DFT results

[r²SCAN+rVV10] wilkmanite (trinickel tetraselenide): DOS within ~0.2 eV of EF = 0.553 states/eV per atom
[DFT (LDA)] hexagonal Ga2La (P6/mmm, No. 191), uniaxial strain ε = -1% along [1-100]: DOS within ~0.2 eV of EF = 0.612 states/eV per atom, mean magnitude of the group velocity on the Fermi surface = 4.239 10⁵ m/s, E(ε) − E(0) = 1.125 meV/atom, σ (uniaxial, tension positive) = -1.531 GPa
[WC] tetragonal PdNi2Co (P4/mmm, No. 123), in the unit cell of CoPt2Pd: DOS within ~0.2 eV of EF = 1.327 states/eV per atom, mean magnitude of the group velocity on the Fermi surface = 2.742 10⁵ m/s, spin polarization around the Fermi energy = -69.11 %, maximum local spin moment = 1.917 Bohr magnetons
[hybrid DFT (HSE06)] cubic ZnNi4Sc (F-43m, No. 216), (001) plane strained biaxially by +0.75%: DOS within ~0.2 eV of EF = 0.396 states/eV per atom, E(ε) − E(0) = 0.929 meV/atom, average in-plane stress (σxx + σyy)/2 (tensile > 0) = 1.578 GPa